Relaxed structures from a DFT study of Al substituting for Si at the coincidence interface of Si-terminated NiSi2(111) with Ti-terminated TiN(111)

They can include metastable forms and reference structures, such as a clean host or a free molecule. Learned potentials proposed many of the starting structures, and made any amorphous part.

A periodic cell (AlN36Ni35Si69Ti48), relaxed in r2SCAN with the first 45 atoms held:
189
Lattice="9.52 3.2978 0 -7.616 6.5957 0 0 0 25.4853" pbc="T T T"
N 3.16 1.16 19.832
N 0.298 1.735 19.925
N 5.089 3.35 19.925
N -3.524 4.99 19.925
N -2.553 2.259 19.969
N 7.909 2.808 19.999
N 2.236 3.923 19.963
N -0.642 4.45 19.999
N -6.387 5.575 19.963
N 4.115 6.116 19.999
N 1.256 6.656 20.042
N -1.602 7.174 19.963
Ti 4.713 1.685 20.968
Ti 1.928 2.243 20.968
Ti -4.779 6.147 20.968
Ti -0.06 0.109 21.111
Ti 3.859 4.474 21.111
Ti -1.936 5.493 21.111
Ti -0.968 2.774 21.222
Ti -3.791 3.374 21.222
Ti 6.621 3.927 21.222
Ti 0.981 4.978 21.207
Ti 2.846 7.258 21.207
Ti -0.061 7.733 21.207
Si 1.123 2.339 23.24
Si 5.199 2.334 23.24
Si -4.46 5.403 23.24
Si 2.999 5.609 23.225
Si -0.523 5.67 23.225
Si 1.291 8.69 23.225
Si -2.553 2.259 23.274
Ni 3.16 1.16 23.7
Ni -0.689 1.115 23.899
Ni -2.493 4.446 23.899
Ni 5.044 4.515 23.899
Ni 1.221 4.475 24.158
Ni 3.162 7.718 24.158
Ni -0.617 7.777 24.158
Si -0.659 3.339 24.746
Si 3.171 3.349 24.654
Si 6.956 3.378 24.746
Si -6.358 6.672 24.654
Si -2.567 6.651 24.654
Si 5.086 6.657 24.746
Si 1.256 6.656 24.872
Si 3.157 1.161 0.648
Si -0.654 1.153 0.757
Si -2.545 4.46 0.755
Si 5.06 4.465 0.756
Si 1.253 4.464 0.908
Si -0.646 7.754 0.907
Si 3.154 7.751 0.907
Ni -0.676 3.333 1.6
Ni 3.194 3.334 1.552
Ni 6.958 3.393 1.604
Ni -2.596 6.641 1.552
Ni 5.1 6.649 1.598
Ni -6.357 6.696 1.552
Ni 1.254 6.657 1.708
Si 1.268 2.272 2.348
Si 5.069 2.242 2.358
Si -2.553 2.259 2.421
Si -0.677 5.548 2.364
Si 3.183 5.543 2.363
Si -4.477 5.559 2.357
Si 1.258 8.881 2.372
Si -0.661 3.347 3.932
Si 3.186 3.345 3.898
Si 6.962 3.373 3.938
Si -2.585 6.643 3.899
Si -6.364 6.682 3.898
Si 5.081 6.654 3.93
Si 1.252 6.656 3.982
Ni 5.082 2.231 4.693
Ni 1.27 2.287 4.673
Ni -4.496 5.552 4.691
Ni -0.676 5.554 4.682
Ni 3.177 5.55 4.68
Ni 1.255 8.87 4.696
Ni -2.553 2.259 4.774
Si -0.613 1.167 5.479
Si 3.155 1.159 5.483
Si 5.05 4.429 5.482
Si -2.577 4.484 5.482
Si 1.254 4.476 5.471
Si -0.639 7.745 5.5
Si 3.142 7.746 5.503
Si 1.287 2.275 7.033
Si 3.149 5.548 7.032
Si -4.489 5.578 7.049
Si -0.665 5.574 7.033
Si 1.269 8.854 7.045
Si 5.051 2.229 7.05
Si -2.552 2.263 7.083
Ni -0.592 1.145 7.775
Ni 3.157 1.161 7.77
Ni 5.015 4.426 7.78
Ni -2.567 4.51 7.782
Ni 1.26 4.492 7.766
Ni -0.633 7.738 7.826
Ni 3.125 7.751 7.831
Si -0.643 3.366 8.51
Si 6.965 3.37 8.481
Si 5.057 6.654 8.501
Si 3.118 3.269 8.747
Si -6.269 6.678 8.742
Si -2.615 6.724 8.734
Si 1.248 6.653 8.692
Si -0.604 1.123 10.088
Si 4.998 4.417 10.102
Si -2.575 4.5 10.095
Al 1.245 4.455 10.184
Si -0.65 7.747 10.183
Si 3.129 7.747 10.188
Ni -0.774 3.319 10.747
Ni 6.994 3.415 10.704
Ni 5.061 6.59 10.734
Ni -6.362 6.558 11.112
Ni -2.484 6.692 11.103
Ni 1.234 6.706 11.104
Ni 3.118 3.365 11.168
Si -2.59 2.244 11.659
Si 0.925 2.24 11.679
Si 5.239 2.518 11.682
Si -4.293 5.273 11.692
Si -0.647 5.452 11.675
Si 3.185 5.607 11.671
Si 1.143 8.915 11.688
Si 3.156 1.135 11.781
Ti -0.938 2.851 13.697
Ti -3.879 3.363 13.71
Ti 6.674 3.85 13.699
Ti 0.974 5.042 13.701
Ti 2.799 7.217 13.724
Ti 0 7.708 13.729
Ti 0.015 0.08 13.829
Ti 3.798 4.426 13.821
Ti -1.946 5.571 13.823
Ti 4.728 1.666 13.892
Ti 1.939 2.268 13.891
Ti -4.805 6.141 13.9
N -1.283 1.179 14.898
N 0.621 3.387 14.945
N -2.254 3.898 14.898
N 5.4 4.994 14.9
N 1.556 0.64 15.027
N 6.357 2.241 14.956
N 3.51 2.813 15.023
N -5.118 4.443 14.957
N 2.536 5.572 14.955
N -0.321 6.085 14.956
N -3.203 6.627 15.026
N 1.553 8.305 14.957
Ti -2.551 2.258 16.129
Ti 3.159 1.161 16.221
Ti 0.28 1.722 16.186
Ti 7.911 2.81 16.165
Ti 5.086 3.372 16.185
Ti 2.206 3.923 16.193
Ti -0.645 4.449 16.16
Ti -3.503 4.981 16.188
Ti -6.374 5.548 16.198
Ti 4.119 6.112 16.166
Ti 1.256 6.655 16.186
Ti -1.588 7.197 16.197
N 1.874 2.278 17.45
N -0.039 0.058 17.454
N 4.77 1.714 17.451
N -0.979 2.812 17.454
N -3.818 3.345 17.455
N 6.66 3.917 17.455
N 3.803 4.48 17.454
N 0.94 5.017 17.461
N -1.901 5.536 17.454
N -4.781 6.084 17.452
N 2.832 7.201 17.463
N -0.005 7.748 17.463
Ti 1.555 0.607 18.687
Ti -1.286 1.158 18.739
Ti 6.364 2.259 18.734
Ti 3.483 2.827 18.687
Ti 0.606 3.385 18.733
Ti -2.232 3.905 18.739
Ti -5.106 4.43 18.734
Ti 5.381 5.011 18.74
Ti -3.174 6.642 18.687
Ti 2.521 5.566 18.765
Ti -0.321 6.105 18.765
Ti 1.567 8.296 18.767

A periodic cell (AlN36Ni35Si69Ti48), relaxed in r2SCAN with the first 45 atoms held:
189
Lattice="9.52 3.2978 0 -7.616 6.5957 0 0 0 25.4853" pbc="T T T"
N 3.16 1.16 19.832
N 0.298 1.735 19.925
N 5.089 3.35 19.925
N -3.524 4.99 19.925
N -2.553 2.259 19.969
N 7.909 2.808 19.999
N 2.236 3.923 19.963
N -0.642 4.45 19.999
N -6.387 5.575 19.963
N 4.115 6.116 19.999
N 1.256 6.656 20.042
N -1.602 7.174 19.963
Ti 4.713 1.685 20.968
Ti 1.928 2.243 20.968
Ti -4.779 6.147 20.968
Ti -0.06 0.109 21.111
Ti 3.859 4.474 21.111
Ti -1.936 5.493 21.111
Ti -0.968 2.774 21.222
Ti -3.791 3.374 21.222
Ti 6.621 3.927 21.222
Ti 0.981 4.978 21.207
Ti 2.846 7.258 21.207
Ti -0.061 7.733 21.207
Si 1.123 2.339 23.24
Si 5.199 2.334 23.24
Si -4.46 5.403 23.24
Si 2.999 5.609 23.225
Si -0.523 5.67 23.225
Si 1.291 8.69 23.225
Si -2.553 2.259 23.274
Ni 3.16 1.16 23.7
Ni -0.689 1.115 23.899
Ni -2.493 4.446 23.899
Ni 5.044 4.515 23.899
Ni 1.221 4.475 24.158
Ni 3.162 7.718 24.158
Ni -0.617 7.777 24.158
Si -0.659 3.339 24.746
Si 3.171 3.349 24.654
Si 6.956 3.378 24.746
Si -6.358 6.672 24.654
Si -2.567 6.651 24.654
Si 5.086 6.657 24.746
Si 1.256 6.656 24.872
Si 3.163 1.166 0.65
Si -0.649 1.16 0.757
Si -2.543 4.465 0.756
Si 5.064 4.473 0.756
Si 1.259 4.47 0.907
Si -0.64 7.761 0.908
Si 3.156 7.762 0.907
Ni -0.671 3.342 1.599
Ni 3.202 3.342 1.551
Ni 6.963 3.402 1.601
Ni -2.588 6.646 1.556
Ni -6.351 6.709 1.556
Ni 5.098 6.657 1.599
Ni 1.26 6.663 1.707
Si 5.077 2.249 2.356
Si -2.55 2.271 2.413
Si 1.275 2.287 2.352
Si -4.471 5.569 2.359
Si -0.667 5.555 2.37
Si 3.186 5.55 2.37
Si 1.265 8.889 2.368
Si -0.651 3.364 3.93
Si 3.201 3.359 3.897
Si 6.975 3.389 3.934
Si -6.352 6.705 3.903
Si -2.57 6.655 3.903
Si 5.08 6.671 3.931
Si 1.263 6.67 3.983
Ni 5.1 2.245 4.69
Ni 1.285 2.317 4.679
Ni -4.485 5.571 4.694
Ni -0.657 5.566 4.693
Ni 3.18 5.56 4.695
Ni 1.268 8.886 4.689
Ni -2.552 2.283 4.757
Si -0.608 1.191 5.455
Si 3.17 1.182 5.481
Si 5.064 4.443 5.477
Si -2.566 4.502 5.482
Si 1.263 4.494 5.505
Si -0.62 7.762 5.505
Si 3.152 7.765 5.501
Si 5.079 2.248 7.048
Si 1.298 2.303 7.042
Si -0.645 5.592 7.043
Si 3.16 5.563 7.043
Si 1.288 8.885 7.044
Si -2.544 2.287 7.068
Si -4.475 5.608 7.051
Ni -0.59 1.183 7.727
Ni 3.175 1.191 7.765
Ni 5.034 4.441 7.772
Ni -2.548 4.542 7.78
Ni 1.269 4.519 7.836
Ni -0.607 7.756 7.832
Ni 3.147 7.767 7.826
Si -0.641 3.382 8.532
Si 6.99 3.396 8.506
Si 5.087 6.673 8.483
Si 3.125 3.297 8.739
Si -6.255 6.701 8.737
Si 1.274 6.691 8.694
Si -2.607 6.76 8.737
Al -0.61 1.161 10.108
Si 5.004 4.445 10.083
Si -2.55 4.551 10.094
Si 1.254 4.517 10.187
Si -0.637 7.773 10.184
Si 3.175 7.777 10.182
Ni 6.942 3.397 10.744
Ni 5.114 6.615 10.706
Ni -0.704 3.465 10.791
Ni 3.055 3.446 11.11
Ni -2.488 6.744 11.111
Ni 1.292 6.703 11.074
Ni -6.312 6.561 11.15
Si -2.545 2.268 11.64
Si 0.95 2.28 11.697
Si 5.158 2.605 11.719
Si -4.278 5.297 11.684
Si -0.617 5.584 11.666
Si 3.268 5.654 11.684
Si 1.158 8.922 11.671
Si 3.16 1.193 11.789
Ti -0.935 2.843 13.72
Ti 6.667 3.855 13.7
Ti 0.963 5.032 13.701
Ti 5.635 6.656 13.688
Ti 2.788 7.217 13.731
Ti -0.002 7.704 13.715
Ti 0.013 0.081 13.823
Ti 3.789 4.42 13.826
Ti -1.948 5.567 13.809
Ti 4.732 1.657 13.905
Ti 1.935 2.268 13.91
Ti -4.807 6.142 13.894
N -1.286 1.176 14.903
N -2.258 3.893 14.892
N -5.121 4.442 14.95
N 5.393 4.993 14.897
N 1.553 0.635 15.029
N 6.358 2.242 14.951
N 3.513 2.806 15.031
N 0.619 3.385 14.959
N 2.527 5.571 14.954
N -0.325 6.084 14.957
N -3.202 6.617 15.025
N 1.548 8.308 14.959
Ti -2.556 2.258 16.129
Ti 3.159 1.156 16.225
Ti 0.278 1.717 16.192
Ti 7.908 2.809 16.163
Ti 5.084 3.37 16.19
Ti 2.205 3.923 16.198
Ti -0.649 4.447 16.162
Ti -3.504 4.975 16.183
Ti -6.375 5.547 16.198
Ti 4.115 6.111 16.162
Ti 1.254 6.653 16.186
Ti -1.589 7.196 16.194
N -0.04 0.055 17.456
N 4.77 1.712 17.452
N 1.874 2.276 17.452
N -0.982 2.811 17.455
N -3.82 3.343 17.453
N 6.659 3.917 17.455
N 3.803 4.48 17.454
N 0.938 5.017 17.462
N -1.904 5.535 17.453
N -4.782 6.081 17.451
N 2.83 7.2 17.462
N -0.007 7.747 17.462
Ti 1.554 0.606 18.688
Ti -1.287 1.158 18.739
Ti 6.364 2.259 18.735
Ti 3.483 2.826 18.688
Ti 0.605 3.384 18.734
Ti -2.233 3.904 18.739
Ti -5.107 4.43 18.733
Ti 5.38 5.011 18.739
Ti -3.174 6.641 18.687
Ti 2.52 5.566 18.766
Ti -0.321 6.105 18.765
Ti 1.566 8.296 18.766

A periodic cell (AlN36Ni35Si69Ti48), relaxed in r2SCAN with the first 45 atoms held:
189
Lattice="9.52 3.2978 0 -7.616 6.5957 0 0 0 25.4853" pbc="T T T"
N 3.16 1.16 19.832
N 0.298 1.735 19.925
N 5.089 3.35 19.925
N -3.524 4.99 19.925
N -2.553 2.259 19.969
N 7.909 2.808 19.999
N 2.236 3.923 19.963
N -0.642 4.45 19.999
N -6.387 5.575 19.963
N 4.115 6.116 19.999
N 1.256 6.656 20.042
N -1.602 7.174 19.963
Ti 4.713 1.685 20.968
Ti 1.928 2.243 20.968
Ti -4.779 6.147 20.968
Ti -0.06 0.109 21.111
Ti 3.859 4.474 21.111
Ti -1.936 5.493 21.111
Ti -0.968 2.774 21.222
Ti -3.791 3.374 21.222
Ti 6.621 3.927 21.222
Ti 0.981 4.978 21.207
Ti 2.846 7.258 21.207
Ti -0.061 7.733 21.207
Si 1.123 2.339 23.24
Si 5.199 2.334 23.24
Si -4.46 5.403 23.24
Si 2.999 5.609 23.225
Si -0.523 5.67 23.225
Si 1.291 8.69 23.225
Si -2.553 2.259 23.274
Ni 3.16 1.16 23.7
Ni -0.689 1.115 23.899
Ni -2.493 4.446 23.899
Ni 5.044 4.515 23.899
Ni 1.221 4.475 24.158
Ni 3.162 7.718 24.158
Ni -0.617 7.777 24.158
Si -0.659 3.339 24.746
Si 3.171 3.349 24.654
Si 6.956 3.378 24.746
Si -6.358 6.672 24.654
Si -2.567 6.651 24.654
Si 5.086 6.657 24.746
Si 1.256 6.656 24.872
Si 3.159 1.159 0.65
Si -0.655 1.151 0.758
Si -2.542 4.456 0.758
Si 5.059 4.467 0.758
Si 1.255 4.462 0.908
Si -0.645 7.752 0.908
Si 3.155 7.752 0.909
Ni -0.671 3.328 1.606
Ni 3.195 3.332 1.556
Ni 6.954 3.391 1.607
Ni -2.592 6.636 1.557
Ni -6.357 6.698 1.557
Ni 5.099 6.65 1.606
Ni 1.255 6.655 1.707
Si 5.067 2.236 2.366
Si -2.552 2.258 2.426
Si 1.272 2.272 2.366
Si -0.672 5.543 2.37
Si 3.182 5.541 2.37
Si -4.476 5.562 2.367
Si 1.257 8.88 2.371
Si -0.655 3.34 3.94
Si 3.188 3.344 3.904
Si 6.957 3.369 3.941
Si -2.578 6.635 3.905
Si -6.364 6.685 3.906
Si 5.08 6.657 3.94
Si 1.255 6.654 3.982
Ni 5.077 2.221 4.708
Ni 1.279 2.288 4.709
Ni -0.663 5.543 4.693
Ni 3.176 5.549 4.693
Ni -4.495 5.56 4.709
Ni 1.251 8.87 4.693
Ni -2.554 2.258 4.78
Si -0.617 1.162 5.485
Si 3.159 1.157 5.52
Si 5.051 4.424 5.486
Si -2.574 4.482 5.487
Si 1.261 4.475 5.502
Si -0.636 7.737 5.501
Si 3.138 7.75 5.502
Si -0.648 5.557 7.035
Si 3.155 5.555 7.035
Si 1.256 8.848 7.035
Si 5.06 2.222 7.056
Si -2.555 2.257 7.086
Si 1.285 2.272 7.057
Si -4.486 5.573 7.056
Ni -0.595 1.14 7.792
Ni 5.02 4.415 7.793
Ni -2.566 4.511 7.794
Ni 1.271 4.487 7.841
Ni -0.631 7.723 7.84
Ni 3.123 7.751 7.841
Ni 3.159 1.157 7.858
Si -0.654 3.355 8.511
Si 6.969 3.359 8.511
Si 5.065 6.649 8.512
Si 3.13 3.335 8.726
Si -6.331 6.64 8.725
Si -2.558 6.687 8.726
Si 1.254 6.653 8.715
Si -0.625 1.129 10.122
Si 5.026 4.446 10.123
Si -2.543 4.49 10.123
Si 1.242 4.475 10.204
Si 3.145 7.731 10.203
Si -0.626 7.752 10.203
Al 3.158 1.157 10.365
Ni -0.697 3.339 10.74
Ni 6.976 3.403 10.741
Ni 5.098 6.621 10.742
Ni 3.077 3.426 11.104
Ni -6.382 6.548 11.102
Ni -2.452 6.688 11.104
Ni 1.253 6.654 11.094
Si 0.996 2.21 11.681
Si -2.554 2.257 11.657
Si 5.151 2.501 11.68
Si -4.291 5.355 11.679
Si -0.628 5.444 11.686
Si 3.239 5.628 11.686
Si 1.15 8.887 11.685
Ti -0.942 2.859 13.692
Ti 6.679 3.864 13.693
Ti 0.971 5.049 13.719
Ti 5.644 6.653 13.693
Ti 2.79 7.216 13.719
Ti 0.004 7.708 13.718
Ti 0.02 0.083 13.815
Ti 3.794 4.418 13.817
Ti -1.954 5.577 13.816
Ti 4.742 1.671 13.904
Ti 1.926 2.278 13.902
Ti -4.807 6.131 13.901
N -1.281 1.181 14.893
N 6.344 2.239 14.943
N 0.633 3.379 14.942
N -2.255 3.9 14.894
N -5.116 4.459 14.942
N 5.397 4.995 14.894
N 1.554 0.639 15.02
N 3.509 2.811 15.02
N 2.537 5.574 14.958
N -0.324 6.088 14.957
N -3.203 6.627 15.02
N 1.552 8.309 14.957
Ti -2.553 2.26 16.125
Ti 3.159 1.161 16.215
Ti 0.278 1.719 16.186
Ti 7.907 2.813 16.158
Ti 5.083 3.376 16.187
Ti 2.212 3.924 16.198
Ti -0.647 4.447 16.158
Ti -3.501 4.982 16.186
Ti -6.377 5.554 16.197
Ti 4.12 6.115 16.159
Ti 1.255 6.657 16.187
Ti -1.589 7.194 16.197
N 1.874 2.278 17.45
N -0.041 0.056 17.453
N 4.77 1.715 17.45
N -0.98 2.812 17.453
N -3.818 3.346 17.453
N 6.66 3.918 17.453
N 3.803 4.484 17.454
N 0.939 5.018 17.461
N -1.9 5.536 17.454
N -4.782 6.084 17.45
N 2.833 7.203 17.461
N -0.006 7.75 17.461
Ti 1.555 0.607 18.686
Ti -1.287 1.159 18.736
Ti 6.364 2.26 18.734
Ti 3.483 2.826 18.686
Ti 0.605 3.385 18.734
Ti -2.233 3.905 18.736
Ti -5.106 4.431 18.734
Ti 5.381 5.011 18.737
Ti -3.175 6.642 18.686
Ti 2.521 5.567 18.764
Ti -0.32 6.106 18.764
Ti 1.566 8.296 18.765

A periodic cell (AlN36Ni35Si69Ti48), relaxed in r2SCAN with the first 45 atoms held:
189
Lattice="9.52 3.2978 0 -7.616 6.5957 0 0 0 25.4853" pbc="T T T"
N 3.16 1.16 19.832
N 0.298 1.735 19.925
N 5.089 3.35 19.925
N -3.524 4.99 19.925
N -2.553 2.259 19.969
N 7.909 2.808 19.999
N 2.236 3.923 19.963
N -0.642 4.45 19.999
N -6.387 5.575 19.963
N 4.115 6.116 19.999
N 1.256 6.656 20.042
N -1.602 7.174 19.963
Ti 4.713 1.685 20.968
Ti 1.928 2.243 20.968
Ti -4.779 6.147 20.968
Ti -0.06 0.109 21.111
Ti 3.859 4.474 21.111
Ti -1.936 5.493 21.111
Ti -0.968 2.774 21.222
Ti -3.791 3.374 21.222
Ti 6.621 3.927 21.222
Ti 0.981 4.978 21.207
Ti 2.846 7.258 21.207
Ti -0.061 7.733 21.207
Si 1.123 2.339 23.24
Si 5.199 2.334 23.24
Si -4.46 5.403 23.24
Si 2.999 5.609 23.225
Si -0.523 5.67 23.225
Si 1.291 8.69 23.225
Si -2.553 2.259 23.274
Ni 3.16 1.16 23.7
Ni -0.689 1.115 23.899
Ni -2.493 4.446 23.899
Ni 5.044 4.515 23.899
Ni 1.221 4.475 24.158
Ni 3.162 7.718 24.158
Ni -0.617 7.777 24.158
Si -0.659 3.339 24.746
Si 3.171 3.349 24.654
Si 6.956 3.378 24.746
Si -6.358 6.672 24.654
Si -2.567 6.651 24.654
Si 5.086 6.657 24.746
Si 1.256 6.656 24.872
Si 3.156 1.158 0.648
Si -0.657 1.152 0.755
Si -2.549 4.454 0.754
Si 5.055 4.463 0.754
Si 1.251 4.462 0.906
Si -0.649 7.751 0.905
Si 3.15 7.753 0.906
Ni -0.678 3.331 1.599
Ni 3.191 3.33 1.551
Ni 6.954 3.39 1.597
Ni -2.597 6.633 1.551
Ni 5.092 6.646 1.598
Ni -6.36 6.699 1.554
Ni 1.251 6.656 1.703
Si 5.066 2.235 2.35
Si -2.558 2.257 2.411
Si 1.264 2.274 2.356
Si -0.676 5.544 2.364
Si 3.175 5.538 2.364
Si -4.481 5.557 2.355
Si 1.254 8.88 2.365
Si -0.667 3.345 3.929
Si 3.18 3.337 3.896
Si 6.954 3.366 3.926
Si -2.588 6.631 3.896
Si 5.067 6.649 3.928
Si -6.369 6.686 3.9
Si 1.247 6.655 3.977
Ni 5.078 2.216 4.679
Ni 1.263 2.293 4.69
Ni -4.505 5.548 4.688
Ni -0.67 5.548 4.684
Ni 3.162 5.541 4.684
Ni 1.249 8.871 4.685
Ni -2.565 2.255 4.754
Si -0.628 1.166 5.466
Si 3.15 1.154 5.48
Si 5.041 4.415 5.461
Si -2.582 4.48 5.466
Si 1.246 4.475 5.5
Si -0.641 7.741 5.495
Si 3.131 7.743 5.493
Si 5.045 2.208 7.036
Si 1.272 2.271 7.044
Si 3.133 5.537 7.03
Si -4.5 5.575 7.047
Si -0.667 5.571 7.032
Si 1.258 8.855 7.032
Si -2.572 2.255 7.058
Ni -0.619 1.146 7.759
Ni 3.142 1.155 7.769
Ni 4.999 4.403 7.75
Ni -2.57 4.51 7.756
Ni 1.247 4.49 7.833
Ni -0.634 7.73 7.824
Ni 3.107 7.74 7.817
Si -0.669 3.355 8.487
Si 6.949 3.362 8.479
Si 5.054 6.644 8.456
Si 3.1 3.261 8.742
Si -6.296 6.669 8.723
Si 1.242 6.655 8.699
Si -2.631 6.727 8.752
Si -0.632 1.145 10.075
Si 4.976 4.39 10.066
Si -2.567 4.502 10.072
Si 1.234 4.471 10.192
Si 3.129 7.742 10.177
Si -0.641 7.762 10.178
Ni -0.724 3.367 10.716
Ni 6.973 3.426 10.707
Ni 5.078 6.536 10.663
Ni 3.036 3.397 11.13
Ni -6.432 6.586 11.074
Ni 1.242 6.657 11.085
Ni -2.458 6.762 11.117
Al -4.342 5.269 11.636
Si 0.893 2.233 11.702
Si -2.571 2.277 11.65
Si 5.19 2.565 11.694
Si -0.656 5.468 11.673
Si 3.229 5.62 11.671
Si 1.124 8.901 11.675
Si 3.125 1.159 11.787
Ti -0.937 2.855 13.702
Ti 6.674 3.852 13.692
Ti 0.975 5.044 13.716
Ti 5.645 6.65 13.726
Ti 2.813 7.227 13.72
Ti 0.004 7.707 13.727
Ti 0.017 0.084 13.816
Ti 3.794 4.423 13.822
Ti -1.948 5.569 13.829
Ti 4.73 1.663 13.898
Ti 1.934 2.284 13.9
Ti -4.801 6.156 13.926
N -1.28 1.18 14.897
N -2.254 3.897 14.906
N 5.399 4.991 14.902
N 1.555 0.645 15.027
N 6.359 2.243 14.951
N 3.513 2.812 15.028
N 0.619 3.392 14.957
N -5.115 4.448 14.967
N 2.537 5.577 14.956
N -0.322 6.087 14.96
N -3.198 6.629 15.035
N 1.556 8.307 14.954
Ti -2.551 2.257 16.133
Ti 3.16 1.164 16.229
Ti 0.283 1.722 16.188
Ti 7.912 2.811 16.161
Ti 5.088 3.374 16.188
Ti 2.208 3.925 16.198
Ti -0.646 4.45 16.166
Ti -3.502 4.982 16.193
Ti -6.377 5.551 16.201
Ti 4.117 6.112 16.168
Ti 1.257 6.657 16.186
Ti -1.587 7.199 16.199
N -0.039 0.058 17.456
N 4.772 1.715 17.454
N 1.874 2.28 17.454
N -0.98 2.813 17.456
N -3.817 3.344 17.457
N 6.661 3.917 17.456
N 3.805 4.481 17.456
N 0.941 5.019 17.463
N -1.901 5.537 17.458
N -4.782 6.085 17.455
N 2.833 7.203 17.465
N -0.003 7.75 17.463
Ti 1.554 0.608 18.689
Ti -1.286 1.158 18.738
Ti 6.365 2.26 18.734
Ti 3.483 2.827 18.688
Ti 0.606 3.385 18.735
Ti -2.232 3.905 18.741
Ti -5.106 4.43 18.736
Ti 5.381 5.011 18.741
Ti -3.173 6.642 18.69
Ti 2.521 5.567 18.767
Ti -0.32 6.106 18.766
Ti 1.567 8.297 18.767
